First-principles data

Task: estimate the r²SCAN result for an O atom (bonded to 3 Ga; 3.73 Å from the defect) at interstitial H (charge -1; as a hydroxyl; nearest metals Ga at 2.5 Å, Ga at 2.5 Å, Ga at 2.7 Å, Ga at 2.9 Å and Ga at 3.1 Å) in Ga2O3 in the amorphous phase (remark: not checked against measurements; a learned potential made the glass; metals trap two of the electrons; without the cell's charged background, about 0.2 eV higher per unit of positive charge; with the core hole its sign may differ).
Answer: initial-state O 1s binding-energy shift (relative to its element's mean in the defect-free film) -0.15 eV and initial-state O 1s binding-energy shift (relative to the same atom without the defect) -0.01 eV

Task: estimate the r²SCAN result for an O atom (bonded to 2 In and 1 Ga; to 3 In and 1 Ga without the defect; 3.40 Å from the defect) at an O vacancy (charge 0; the missing O was bonded to 4 In; nearest metals In at 1.6 Å, In at 2.2 Å, In at 2.2 Å, In at 2.6 Å and In at 3.6 Å) in amorphous In-Ga oxide (In:Ga = 2:1) (remark: not checked against measurements; a learned potential made the glass; with the core hole its sign may differ).
Answer: initial-state O 1s binding-energy shift (relative to its element's mean in the defect-free film) -0.35 eV and initial-state O 1s binding-energy shift (relative to the same atom without the defect) -0.06 eV

Task: estimate the r²SCAN result for an O atom (bonded to 1 In and 2 Ga; 3.10 Å from the defect) at an O vacancy (charge +2; the missing O was bonded to 1 In and 2 Ga; nearest metals Ga at 1.7 Å, Ga at 2.3 Å, In at 2.5 Å, Ga at 3.0 Å and Ga at 3.2 Å) in amorphous In-Ga oxide (In:Ga = 1:5) (remark: not checked against measurements; a learned potential made the glass; without the cell's charged background, about 0.2 eV higher per unit of positive charge; with the core hole its sign may differ).
Answer: initial-state O 1s binding-energy shift (relative to its element's mean in the defect-free film) -0.55 eV and initial-state O 1s binding-energy shift (relative to the same atom without the defect) -0.17 eV

Task: estimate the r²SCAN result for an O atom (bonded to 4 In; 2.51 Å from the defect) at interstitial H (charge -1; as H on metal; nearest metals In at 1.9 Å, In at 2.0 Å, In at 2.8 Å, In at 3.3 Å and In at 3.6 Å) in In2O3 in the amorphous phase (remark: not checked against measurements; a learned potential made the glass; usually not the lowest form at this charge; without the cell's charged background, about 0.2 eV higher per unit of positive charge; with the core hole its sign may differ).
Answer: initial-state O 1s binding-energy shift (relative to its element's mean in the defect-free film) 0.09 eV and initial-state O 1s binding-energy shift (relative to the same atom without the defect) -0.28 eV

Q: What does r²SCAN give for an O atom (bonded to 3 In; 2.62 Å from the defect) at an O vacancy (charge 0; the missing O was bonded to 2 In and 2 Ga; nearest metals Ga at 1.7 Å, In at 2.3 Å, Ga at 2.4 Å, In at 2.5 Å and Ga at 3.5 Å) in amorphous indium-gallium oxide (3:1 In:Ga) (remark: not checked against measurements; a learned potential made the glass; the structure isn't a minimum in HSE06; it may ionize in a larger cell; with the core hole its sign may differ)?
A: The initial-state O 1s binding-energy shift (relative to its element's mean in the defect-free film) is 0.05 eV and the initial-state O 1s binding-energy shift (relative to the same atom without the defect) is 0.33 eV.

Task: estimate the r²SCAN result for an O atom (bonded to 2 In, 1 Ga and 1 Zn; 2.60 Å from the defect) at an O vacancy with one H 5.5 Å away (charge +1; as H on metal; the missing O was bonded to 1 In and 2 Ga; the metals nearest to the vacant site are Ga at 1.8 Å, Ga at 2.1 Å, In at 2.3 Å, Ga at 2.8 Å and Ga at 3.3 Å) in amorphous phase of In-Ga-Zn-O with 2:3:1 cation stoichiometry (remark: not checked against measurements; a learned potential made the glass; without the cell's charged background, about 0.2 eV higher per unit of positive charge; with the core hole its sign may differ).
Answer: initial-state O 1s binding-energy shift (relative to its element's mean in the defect-free film) 0.32 eV and initial-state O 1s binding-energy shift (relative to the same atom without the defect) 0.06 eV

Q: What does r²SCAN give for an O atom (bonded to 4 In; to 3 In without the defect; 3.18 Å from the defect) at an O vacancy (charge 0; the missing O was bonded to 1 In and 2 Ga; nearest metals Ga at 1.5 Å, Ga at 1.7 Å, In at 2.3 Å, In at 3.5 Å and In at 3.6 Å) in amorphous indium-gallium oxide (1:1 In:Ga) (remark: not checked against measurements; a learned potential made the glass; with the core hole its sign may differ)?
A: The initial-state O 1s binding-energy shift (relative to its element's mean in the defect-free film) is -0.12 eV and the initial-state O 1s binding-energy shift (relative to the same atom without the defect) is 0.30 eV.

Q: What does r²SCAN give for an O atom (bonded to 2 Ga and 1 Zn; 1.67 Å from the defect) at an O vacancy holding one H (charge -1; as H on metal; the missing O was bonded to 2 Ga and 1 Zn; nearest metals Ga at 1.7 Å, Zn at 1.9 Å, Ga at 2.5 Å, Zn at 3.2 Å and Ga at 3.3 Å) in amorphous In-Ga-Zn oxide (In:Ga:Zn = 1:3:6) (remark: not checked against measurements; a learned potential made the glass; it may ionize in a larger cell; metals trap two of the electrons, and in HSE06 such forms are almost never as stable as charge +1; without the cell's charged background, about 0.2 eV higher per unit of positive charge; with the core hole its sign may differ)?
A: The initial-state O 1s binding-energy shift (relative to its element's mean in the defect-free film) is -0.45 eV and the initial-state O 1s binding-energy shift (relative to the same atom without the defect) is -0.27 eV.

Task: estimate the r²SCAN result for an O atom (bonded to 2 Ga and 1 Zn; 2.64 Å from the defect) at an O vacancy holding one H (charge +1; as H on metal; the missing O was bonded to 3 Ga; nearest metals Ga at 1.6 Å, Ga at 2.7 Å, Ga at 3.2 Å, Ga at 3.4 Å and Zn at 3.4 Å) in amorphous gallium-zinc oxide (2:1 Ga:Zn) (remark: not checked against measurements; a learned potential made the glass; without the cell's charged background, about 0.2 eV higher per unit of positive charge; with the core hole its sign may differ).
Answer: initial-state O 1s binding-energy shift (relative to its element's mean in the defect-free film) -0.40 eV and initial-state O 1s binding-energy shift (relative to the same atom without the defect) 0.11 eV

Task: estimate the r²SCAN result for an O atom (bonded to 2 In and 1 Ga; 3.37 Å from the defect) at interstitial H (charge -1; as a hydroxyl; nearest metals Ga at 2.3 Å, Ga at 2.5 Å, Ga at 2.5 Å, Ga at 2.6 Å and In at 3.0 Å) in amorphous In-Ga oxide (In:Ga = 1:2) (remark: not checked against measurements; a learned potential made the glass; metals trap two of the electrons, and in HSE06 such forms are almost never as stable as charge +1; includes a lasting rearrangement of the glass; without the cell's charged background, about 0.2 eV higher per unit of positive charge; with the core hole its sign may differ).
Answer: initial-state O 1s binding-energy shift (relative to its element's mean in the defect-free film) -0.30 eV and initial-state O 1s binding-energy shift (relative to the same atom without the defect) -0.06 eV

Task: estimate the r²SCAN result for an O atom (bonded to 4 Zn; 2.86 Å from the defect) at an O vacancy with one H 2.6 Å away (charge -1; as H on metal; the missing O was bonded to 1 Ga and 2 Zn; the metals nearest to the vacant site are Zn at 1.4 Å, Zn at 1.5 Å, Zn at 1.8 Å, Ga at 2.5 Å and Zn at 2.9 Å) in amorphous Ga-Zn oxide (Ga:Zn = 1:5) (remark: not checked against measurements; a learned potential made the glass; it may ionize in a larger cell; metals trap two of the electrons, and in HSE06 such forms are almost never as stable as charge +1; without the cell's charged background, about 0.2 eV higher per unit of positive charge; with the core hole its sign may differ).
Answer: initial-state O 1s binding-energy shift (relative to its element's mean in the defect-free film) 0.02 eV and initial-state O 1s binding-energy shift (relative to the same atom without the defect) 0.09 eV

Q: What does r²SCAN give for an O atom (bonded to 3 Ga; 3.56 Å from the defect) at an O vacancy (charge +2; the missing O was bonded to 3 Ga; nearest metals Ga at 1.8 Å, Ga at 1.9 Å, Ga at 2.6 Å, Ga at 3.2 Å and Ga at 3.3 Å) in amorphous gallium-zinc oxide (5:1 Ga:Zn) (remark: not checked against measurements; a learned potential made the glass; includes a lasting rearrangement of the glass; without the cell's charged background, about 0.2 eV higher per unit of positive charge; with the core hole its sign may differ)?
A: The initial-state O 1s binding-energy shift (relative to its element's mean in the defect-free film) is 0.46 eV and the initial-state O 1s binding-energy shift (relative to the same atom without the defect) is 0.71 eV.

Task: estimate the r²SCAN result for an O atom (bonded to 2 Ga and 1 Zn; 3.33 Å from the defect) at interstitial H (charge -1; as H on metal; nearest metals Zn at 1.8 Å, In at 1.9 Å, Ga at 2.9 Å, Zn at 2.9 Å and In at 3.1 Å) in amorphous phase of In-Ga-Zn-O with 1:4:1 cation stoichiometry (remark: not checked against measurements; a learned potential made the glass; usually not the lowest form at this charge; without the cell's charged background, about 0.2 eV higher per unit of positive charge; with the core hole its sign may differ).
Answer: initial-state O 1s binding-energy shift (relative to its element's mean in the defect-free film) -0.15 eV and initial-state O 1s binding-energy shift (relative to the same atom without the defect) -0.03 eV

Q: What does r²SCAN give for an O atom (bonded to 4 In; 3.79 Å from the defect) at interstitial H (charge -1; as H on metal; nearest metals In at 1.8 Å, In at 2.1 Å, In at 2.4 Å, Zn at 3.0 Å and Zn at 3.1 Å) in amorphous In-Zn oxide (In:Zn = 2:1) (remark: not checked against measurements; a learned potential made the glass; usually not the lowest form at this charge; without the cell's charged background, about 0.2 eV higher per unit of positive charge; with the core hole its sign may differ)?
A: The initial-state O 1s binding-energy shift (relative to its element's mean in the defect-free film) is -0.45 eV and the initial-state O 1s binding-energy shift (relative to the same atom without the defect) is 0.03 eV.

Q: What does r²SCAN give for an O atom (bonded to 2 Ga and 1 Zn; 3.01 Å from the defect) at an O vacancy holding two H (charge +2; as one H on metal and a hydroxyl; the missing O was bonded to 1 In, 1 Ga and 1 Zn; nearest metals Zn at 1.9 Å, Ga at 2.1 Å, In at 2.9 Å, Ga at 3.3 Å and Ga at 3.3 Å) in amorphous phase of In-Ga-Zn-O with 1:2:1 cation stoichiometry (remark: not checked against measurements; a learned potential made the glass; without the cell's charged background, about 0.2 eV higher per unit of positive charge; with the core hole its sign may differ)?
A: The initial-state O 1s binding-energy shift (relative to its element's mean in the defect-free film) is 0.26 eV and the initial-state O 1s binding-energy shift (relative to the same atom without the defect) is 0.10 eV.

Q: What does r²SCAN give for an O atom (bonded to 2 In and 2 Ga; 2.73 Å from the defect) at an O vacancy holding one H (charge -1; as H on metal; the missing O was bonded to 1 In, 1 Ga and 2 Zn; nearest metals Ga at 1.8 Å, Zn at 2.1 Å, In at 2.4 Å, Zn at 2.7 Å and Ga at 3.2 Å) in amorphous phase of In-Ga-Zn-O with 3:2:1 cation stoichiometry (remark: not checked against measurements; a learned potential made the glass; it may ionize in a larger cell; metals trap two of the electrons, and in HSE06 such forms are almost never as stable as charge +1; without the cell's charged background, about 0.2 eV higher per unit of positive charge; with the core hole its sign may differ)?
A: The initial-state O 1s binding-energy shift (relative to its element's mean in the defect-free film) is 0.94 eV and the initial-state O 1s binding-energy shift (relative to the same atom without the defect) is 0.19 eV.

Task: estimate the r²SCAN result for an O atom (neighbours Ga at 1.88 Å (which has 4 O), Ga at 1.88 Å (4 O), Zn at 1.95 Å (4 O)) in amorphous Ga-Zn oxide (Ga:Zn = 1:2) (defect-free, quenched sample 5) (remark: not checked against measurements; a learned potential made the glass).
Answer: initial-state O 1s binding-energy shift (relative to its element's mean in the defect-free film) 0.11 eV

Q: What does r²SCAN give for an O atom (bonded to 4 In; 3.71 Å from the defect) at an O vacancy (charge +2; the missing O was bonded to 2 In and 1 Ga; nearest metals Ga at 2.1 Å, In at 2.2 Å, In at 2.3 Å, In at 3.2 Å and Zn at 3.3 Å) in amorphous In-Ga-Zn oxide (In:Ga:Zn = 3:1:1) (remark: not checked against measurements; a learned potential made the glass; includes a lasting rearrangement of the glass; without the cell's charged background, about 0.2 eV higher per unit of positive charge; with the core hole its sign may differ)?
A: The initial-state O 1s binding-energy shift (relative to its element's mean in the defect-free film) is -0.68 eV and the initial-state O 1s binding-energy shift (relative to the same atom without the defect) is -0.64 eV.

Task: estimate the r²SCAN result for an O atom (bonded to 1 In, 1 Ga and 1 Zn; 3.17 Å from the defect) at an O vacancy with one H 2.9 Å away (charge -1; as H on metal; the missing O was bonded to 3 In; the metals nearest to the vacant site are In at 1.9 Å, In at 1.9 Å, In at 2.0 Å, Zn at 2.9 Å and Ga at 3.5 Å) in a-InGaZnO4 cooled at a rate of 3 × 10¹² K/s (remark: not checked against measurements; a learned potential made the glass; metals trap two of the electrons, and in HSE06 such forms are almost never as stable as charge +1; includes a lasting rearrangement of the glass; without the cell's charged background, about 0.2 eV higher per unit of positive charge; with the core hole its sign may differ).
Answer: initial-state O 1s binding-energy shift (relative to its element's mean in the defect-free film) -0.36 eV and initial-state O 1s binding-energy shift (relative to the same atom without the defect) -0.07 eV

Q: What does r²SCAN give for an O atom (bonded to 2 In and 1 Ga; 3.09 Å from the defect) at an O vacancy (charge +2; the missing O was bonded to 2 In and 1 Zn; nearest metals In at 2.3 Å, Zn at 2.4 Å, In at 2.6 Å, Zn at 2.9 Å and In at 3.1 Å) in amorphous phase of In-Ga-Zn-O with 4:1:1 cation stoichiometry (remark: not checked against measurements; a learned potential made the glass; without the cell's charged background, about 0.2 eV higher per unit of positive charge; with the core hole its sign may differ)?
A: The initial-state O 1s binding-energy shift (relative to its element's mean in the defect-free film) is 0.20 eV and the initial-state O 1s binding-energy shift (relative to the same atom without the defect) is 0.27 eV.

Task: estimate the r²SCAN result for an O atom (bonded to 2 In and 1 Ga; 2.75 Å from the defect) at an O vacancy holding one H (charge +1; as H on metal; the missing O was bonded to 1 In, 1 Ga and 1 Zn; nearest metals Ga at 1.7 Å, Zn at 1.8 Å, In at 2.3 Å, Zn at 3.4 Å and In at 3.5 Å) in amorphous phase of In-Ga-Zn-O with 5:1:3 cation stoichiometry (remark: not checked against measurements; a learned potential made the glass; without the cell's charged background, about 0.2 eV higher per unit of positive charge; with the core hole its sign may differ).
Answer: initial-state O 1s binding-energy shift (relative to its element's mean in the defect-free film) 0.17 eV and initial-state O 1s binding-energy shift (relative to the same atom without the defect) 0.14 eV

Q: What does r²SCAN give for an O atom (bonded to 4 In; 3.58 Å from the defect) at interstitial H (charge +1; as a hydroxyl; nearest metals Zn at 2.5 Å, Zn at 2.5 Å, In at 2.7 Å, In at 2.7 Å and In at 2.8 Å) in amorphous In-Zn oxide (In:Zn = 5:1) (remark: not checked against measurements; a learned potential made the glass; without the cell's charged background, about 0.2 eV higher per unit of positive charge; with the core hole its sign may differ)?
A: The initial-state O 1s binding-energy shift (relative to its element's mean in the defect-free film) is 0.20 eV and the initial-state O 1s binding-energy shift (relative to the same atom without the defect) is -0.09 eV.

Q: What does r²SCAN give for an O atom (bonded to 2 In and 2 Zn; 3.41 Å from the defect) at an O vacancy holding one H (charge +1; as H on metal; the missing O was bonded to 1 In and 2 Zn; nearest metals Zn at 1.7 Å, Zn at 1.9 Å, In at 2.2 Å, Zn at 3.3 Å and Zn at 3.5 Å) in amorphous indium-zinc oxide (1:1 In:Zn) (remark: not checked against measurements; a learned potential made the glass; without the cell's charged background, about 0.2 eV higher per unit of positive charge; with the core hole its sign may differ)?
A: The initial-state O 1s binding-energy shift (relative to its element's mean in the defect-free film) is 0.36 eV and the initial-state O 1s binding-energy shift (relative to the same atom without the defect) is 0.31 eV.

Q: What does r²SCAN give for an O atom (neighbours Ga at 1.75 Å (which has 3 O), Zn at 1.89 Å (4 O), Zn at 1.91 Å (4 O); 3.47 Å from the defect) at an O vacancy (charge +2; the missing O was bonded to 2 Ga and 1 Zn; nearest metals Zn at 2.0 Å, Ga at 2.2 Å, Ga at 2.9 Å, Zn at 3.3 Å and Ga at 3.5 Å) in amorphous gallium-zinc oxide (1:1 Ga:Zn) (remark: not checked against measurements; a learned potential made the glass; without the cell's charged background, about 0.2 eV higher per unit of positive charge; with the core hole its sign may differ)?
A: The initial-state O 1s binding-energy shift (relative to its element's mean in the defect-free film) is 0.85 eV and the initial-state O 1s binding-energy shift (relative to the same atom without the defect) is 0.93 eV.